Calculated properties

Within PET-OMat-S (machine-learned potential), the (11-20) facet of wurtzite BN (7.7 Å thick layer) is found to have a surface energy of 2.26 J m-2.
Within PBEsol, HAl5O8 in P63mc is found to have a calculated widest band gap in the vicinity of the Fermi level of 5.017 eV and a calculated ε(lowest unoccupied) − ε(highest occupied) of 5.017 eV.
The (100) facet of β-Sn-type InSb (11.6 Å thick layer) was studied in PBE, where its surface energy equals 0.27 J m-2.
Within RPBE+D3, the (10-10) facet of hcp Cd (7.6 Å thick layer) is found to have a density of states within about 0.4 eV of the Fermi energy of 0.372 states/eV per atom.
Within PBE+D3(BJ), GaAlIn2O6 in Pm (remark: doubtful: it includes the strain energy of another functional's geometry) is found to have a mixing enthalpy with respect to Pm GaAl3O6 and Pm GaIn3O6 of 92.01 meV/atom.
A neutral As-on-Pd antisite in CaPd2As2 in I4/mmm (25-atom cell) was studied in MS2, where its density of states within about 0.4 eV of the Fermi energy equals 0.358 states/eV per atom.
Within PBEsol, the (11-20) facet of CaSb2Zn2 in P-3m1 (4.4 Å thick layer) is found to have an IP of 4.62 eV.
Within PBEsol, As2In3P in Imm2 is found to have a compression modulus of 59 GPa.
Within PBE, the (10-10) facet of AlMg in R-3m (3.5 Å thick layer) (remark: doubtful) is found to have a density of states within about 0.2 eV of the Fermi energy of 0.583 states/eV per atom.
The neutral Va(Sb) defect in As2Ga3Sb in P3m1 (cell size N_atoms = 24) was studied in r²SCAN, where its calculated ε(lowest unoccupied) − ε(highest occupied) equals 0.000 eV.
Te substituting for Se in NbWS2Se2 in P-6m2 (1 in 8) was studied in GFN1-xTB (tight binding), where its density of states within about 0.4 eV of the Fermi energy equals 0.565 states/eV per atom.
A sheet of NbS4W was studied in WC, where its vacuum work function equals 5.93 eV.
PbS3Zr in Pnma was studied in PBEsol, where its calculated band-gap energy equals 0.90 eV.
Within PBEsol, the (010) facet of Mo2W in Fmmm (8.9 Å thick layer) is found to have a vacuum work function of 4.81 eV.
Sb substituting for Se in PbSe in Cmcm (1 in 12) was studied in LAK (remark: doubtful: it includes the strain energy of another functional's geometry), where its energy of substitution equals 2.44 eV.
The (110) facet of half-Heusler PdSnZr (4.5 Å thick layer) was studied in HSE06@PBE, where its calculated minimum direct band gap equals 1.034 eV.
The (10-10) facet of ε-OTi (7.3 Å thick layer) was studied in LDA, where its vacuum work function equals 3.54 eV. When OTi (phase not stated) is measured, the work function is 4.7 eV (photoemission spectroscopy).
Within r²SCAN, the (010) facet of CaF2 in Pmc21 (16.7 Å thick layer) is found to have an E_vac − E_CBM of 1.82 eV.
Within vdW-DF2, tetradymite-type Bi2Te2Se in R-3m is found to have a formation energy per atom of -0.32 eV per atom. Measurements on it find a formation enthalpy of -112 kJ/mol.
Within PBE, HfO8SiTiZr in Imm2 (remark: doubtful: it includes the strain energy of another functional's geometry) is found to have a mixing enthalpy with respect to Imm2 HfZrTi2O8 and Imm2 HfZrSi2O8 of -0.654 meV/atom.
Within PBEsol+D3(BJ), the (11-20) surface of Al5P4As in R3m (7.9 Å film) (remark: doubtful: it includes the strain energy of another functional's geometry) is found to have a surface energy of 1.18 J m-2.
pyrite PdSe2 was studied in PBEsol, where its a-axis lattice constant equals 6.153 Å, its density ρ equals 7.538 g/cc, its mean nearest-neighbour distance equals 2.492 Å and its shortest interatomic distance equals 2.453 Å. In experiments on PdSe2 (distorted pyrite-type orthorhombic, Pbca), the density is 6.77 g/cm³.
Within PW91, Ag2Al5Cu3 in C2/m (remark: doubtful: it includes the strain energy of another functional's geometry) is found to have a formation energy per atom of -0.14 eV per atom.
Within PBEsol+D4, the (110) facet of CdO2Zn in P4/mmm (4.6 Å thick layer) is found to have a surface energy of 0.81 J m-2.
NV in P63mc was studied in BLYP, where its calculated band-gap energy equals 0.00 eV. When NV (NaCl type, Fm-3m) is measured, the band gap is 0 eV (a metal, no gap).
Within PBEsol, the (0001) surface of GaInO3 in R-3 (9.4 Å film) is found to have an E_vac − E_CBM of 4.51 eV.
Within PBEsol, the C(N) defect (site 3 of 3) in Al5GaN6 in P31m (16.7% C doping) is found to have an a-axis lattice constant of 5.445 Å, a cell parameter along the c axis of 5.109 Å, an average bond length at the dopant site (4 nearest neighbors) of 1.975 Å and a change in average atomic volume of 3.011 %.
rock-salt MgSe in Fm-3m was studied in LDA+SOC, where its calculated band-gap energy equals 1.47 eV. Experiment gives MgSe (zinc blende, F-43m) a band gap of 4.05 eV (300 K).
Within PBE, the (11-20) facet of rhombohedral LiNbO3 in R3c (7.8 Å thick layer) is found to have a calculated band-gap energy of 3.05 eV. In experiments on bulk LiNbO3 (R3c), the optical gap is 3.68 eV (direct, stoichiometric composition).
The (010) facet of scotlandite (O3PbS) (8.0 Å thick layer) was studied in PBE, where its IP equals 5.94 eV.
Within vdW-DF-cx, a (001) film of MoPt (thickness ≈ 10 Å, indexed as {10-10} in the underlying hexagonal cell, Ir substituted for the outermost Pt) is found to have a density of states within about 0.2 eV of the Fermi energy of 0.806 states/eV per atom.
Within r²SCAN, Al2TaNbO8 in Cmmm is found to have an avg. distance from Ta to its 6 NNs of 1.981 Å.